Simulation summary

Hg2SnSiP4 [I-4, No. 82] by PBEsol → Debye temperature from elastic wave velocities 282.8 K
Mg-Zr-Ga compound Mg2Zr2Ga [I4/mmm, No. 139] by MACE-MPA-0 (machine-learned potential) → compression modulus 66 GPa
Lu2Cu2S2TeSe [Cm] by MACE-MPA-0 (machine-learned potential) → compression modulus 49 GPa
Sc2InAl3N6 [P-3m1] by PET-OMAD-S (machine-learned potential) → second-order elastic constant C44 123.2 GPa, VRH Poisson's ratio 0.232, v_L (polycrystal) 8.878 km/s, transverse acoustic velocity v_T in polycrystalline form 5.247 km/s, Debye temperature from elastic wave velocities 804.7 K
Co2HfGe2 (cobalt hafnium germanide) [I4/mmm, No. 139] by AM05 → electronic density of states near the Fermi level (within about 0.4 eV) 0.708 states/eV per atom
ordered Sc0.5In0.5N [I4_1/amd, No. 141], at 5 GPa by HSE06 → calculated smallest direct gap 2.996 eV
ordered Sc0.25Al0.75N [R3m, No. 160] by PBEsol → V/N 11.4 Å3/atom
HgGa4P4Se [R3m, No. 160] by PBEsol (remark: doubtful) → average electronic part of the relative permittivity 11.37, κ_l,avg (300 K) 3.587 W m⁻¹ K⁻¹, κ_ph(300 K) perpendicular to the c axis 4.950 W m⁻¹ K⁻¹, c-axis lattice thermal conductivity at 300 K 0.862 W m⁻¹ K⁻¹, lattice thermal conductivity (κ_xx + κ_yy + κ_zz)/3 at 300 K with one isotope per element 3.700 W m⁻¹ K⁻¹, orientationally averaged refractive index in the long-wavelength limit 3.373
Zr-Ta-Ru compound ZrTaRu2 [P4/mmm, No. 123] by SevenNet-0 (machine-learned potential) → lowest Γ-point phonon frequency excluding acoustic modes (imaginary reported as negative) 59.79 1/cm
LiInSSe [I2_12_12_1, No. 24], +1.5% uniaxial strain along [100] by HISS → calculated smallest direct gap 3.316 eV
Hf-Nb-Pd compound Hf5NbPd2 [I4/mmm, No. 139] by PBEsol → electronic density of states near the Fermi level (within about 0.4 eV) 0.832 states/eV per atom, VRH shear modulus G 49.74 GPa, VRH Young's modulus 133.8 GPa, highest Γ-point phonon frequency of the simulation cell 196.3 1/cm, VRH Poisson's ratio 0.345, v_L (polycrystal) 3.998 km/s
Ti-Cu-Al compound TiCu4Al3 [I4/mmm, No. 139] by HSE06 (remark: doubtful: it relaxed to a cell whose proportions differ from the given one's by over 8%) → electronic density of states near the Fermi level (within about 0.2 eV) 0.242 states/eV per atom